DFT results

Calculations on Mg₃ZrCu₄ (Im-3m) with MS-PBEl (remark: doubtful: it includes the strain energy of another functional's geometry) yield a formation energy of -0.03 eV per atom.

With r²SCAN, we obtain for barium aluminum niobate (Ba₂AlNbO₆) (Fm-3m) (+3% uniaxial deformation along [111]) a lattice constant a of 8.028 Å, a density of 6.302 g/cm³, a mean distance to the nearest neighbour of 2.157 Å, a shortest distance from Al to its first shell of neighbours of 1.992 Å, a longest distance from Al to its first shell of neighbours of 1.992 Å and a mean transverse strain of -0.538 %.

Calculations on ZrTiSi (I4/mmm) with r2SCAN+SOC yield a volume of 17.6 Å³ per atom.

With LDA, we obtain for TiSTe (P-6m2) a density of states within about 0.2 eV of the Fermi level of 0.857 states/eV per atom and a largest spin moment on one atom of 0.000 μB.

Calculations on BaCu₂Ni (R3m) with HSE06 (remark: without LO-TO splitting) yield a highest zone-center phonon frequency of 217 cm⁻¹.

Calculations on Ag2BiGaTe4 (I-4) with EV93 yield a hole mass (harmonic mean over directions) of 0.544 m_e.

With optB88-vdW, we obtain for NaAgGa₂Te₄ (I-4) a hole mass (harmonic mean over directions) of 0.210 m_e.

Calculations on 1T-hafnium disulfide (P-3m1) (at p = 6 GPa) with rev-vdW-DF2 yield a volume of 19.7 Å³ per atom.

With HSE06, we obtain for MgZn₃Se₃Te (P3m1) a lowest optical phonon at the zone centre (negative if imaginary) of 40.39 cm⁻¹.

With PET-OMat-S (machine-learned potential), we obtain for MnCo₂Sn₃ (Cmmm) a bulk modulus of 96 GPa.

With r²SCAN, we obtain for MoIr₂CuAl₄ (P4mm) a formation energy of -0.59 eV per atom.

Calculations on ScSbTe (P4/nmm) (with the lattice vectors of ScSbSe) with r²SCAN yield a resistivity times mean free path, ρλ (along c) of 78.37 10⁻¹⁶ Ω m².